First-principles data

LDA gives trigonal Sc$_{6}$AsN$_{5}$ (P31m) (remark: doubtful: it relaxed to a cell whose proportions differ from the given one's by over 8%) a volume of 14.9 Å³ per atom.